Calculated properties

We ran DFT-PBEsol on the Mn impurity on the (0001) surface of hexagonal Ru in P63/mmc, No. 194 (Mn adsorbed at a terrace hcp site, unreconstructed stepped (01-19) surface with the A step (close-packed, square microfacet), 10.5 Å mean terrace width, A/B steps alternating, 1 Mn every 8.1 Å along the step direction) and found that its height above the unrelaxed terrace is 1.83 Å and its shortest Mn-Ru distance is 2.46 Å.
We ran DFT-PBEsol on the Pd impurity on the (111) surface of cubic Cu in Fm-3m, No. 225 (Pd adatom at an fcc hollow site on the terrace, unreconstructed vicinal (557) surface, A-type steps, terrace width 12.4 Å, one Pd per 7.6 Å of step length) and found that its height above the unrelaxed terrace is 1.85 Å and its shortest Pd-Cu distance is 2.43 Å.